Simulation summary

Compound & Case & Theory & Remark & Result \\
\hline
a free-standing (010) film of 6 cation layers cut from polar orthorhombic (Pca21) ZrO2 & polar axis c, at -3% biaxial strain, bare & LDA on r2SCAN+rVV10 geometries & not checked against measurements & surface energy σ (mean of both faces, relative to the equally strained crystal) 2.2 J/m2; total energy referenced to the zero-strain bulk monoclinic phase (space group P21/c) 632.6 meV per cation; energy of the equally strained parent crystal relative to the unstrained bulk monoclinic (P21/c) phase 65.0 meV per cation; absolute value of the vacuum-level discontinuity across the film 0.03 eV \\
wurtzite-type AlN with zinc substituted on 4.17% and vanadium on 2.08% of the cation sites & zero pressure, one Al45Zn2VN48 SQS & HSE06 & - & static dielectric constant perpendicular to c at fixed strain 8.22; ε_33^S (static) 9.88 \\